With rev-vdW-DF2, we obtain for S substituting for As in In3AlAsSb3 (space group P3m1) (1 in 4) a D(E) averaged from about 0.4 eV below to about 0.4 eV above EF of 0.113 states/eV per atom.
With HSEsol, we obtain for orthorhombic Pd₂CuAl (space group Pmmm) a D(E) averaged from about 0.4 eV below to about 0.4 eV above EF of 0.224 states/eV per atom.
With GGA-PBEsol, we obtain for triclinic Ru₂Nb₂C₃ (space group P1̄) a D(E) averaged from about 0.4 eV below to about 0.4 eV above EF of 0.405 states/eV per atom.
With r²SCAN+D3(BJ)-ATM, we obtain for tetragonal Pd₄Cu₃As (space group I4/mmm) a D(E) averaged from about 0.4 eV below to about 0.4 eV above EF of 0.395 states/eV per atom.
Calculations on a Ga_Pt center (next to 8 Al and 2 Cu) in tetragonal RuPt₂CuAl₈ (space group P422) (on 1 of 8 sublattice sites) with GAM (remark: doubtful: the cells may differ in a second way, such as a distortion that only some of them made, so their differences needn't come from the stated change) yield a D(E) averaged from about 0.4 eV below to about 0.4 eV above EF of 0.418 states/eV per atom.
Calculations on rhombohedral Y₅Hf₃As₈ (space group R3̄m) with GGA-PBEsol yield a D(E) averaged from about 0.4 eV below to about 0.4 eV above EF of 0.310 states/eV per atom.
Calculations on a neutral V_Nb center (site 3 of 3) in tetragonal Nb₅Ru₃ (space group P4/mmm) (simulation box of 32 atoms) with GGA-PBEsol yield a D(E) averaged from about 0.4 eV below to about 0.4 eV above EF of 1.021 states/eV per atom.
With HSE06 hybrid DFT, we obtain for HfPt8 (space group I4/mmm) a D(E) averaged from about 0.4 eV below to about 0.4 eV above EF of 0.692 states/eV per atom.
With HSEsol, we obtain for rhombohedral Nb₃Mo₃SnGe (space group R3) a D(E) averaged from about 0.4 eV below to about 0.4 eV above EF of 0.330 states/eV per atom.
Calculations on a neutral V_Ag center in orthorhombic SrAgIn₂ (space group Cmcm) (simulation box of 32 atoms) with EV93 yield a D(E) averaged from about 0.4 eV below to about 0.4 eV above EF of 0.423 states/eV per atom.
With HSE06 hybrid DFT, we obtain for a Cd_In center in hexagonal InVSe₂ (space group P6̄m2) (on 1 of 9 sublattice sites) a D(E) averaged from about 0.4 eV below to about 0.4 eV above EF of 0.426 states/eV per atom.
Calculations on orthorhombic Ca₂NbNi₃As₄ (space group C222) with OFR2 yield a D(E) averaged from about 0.4 eV below to about 0.4 eV above EF of 0.494 states/eV per atom.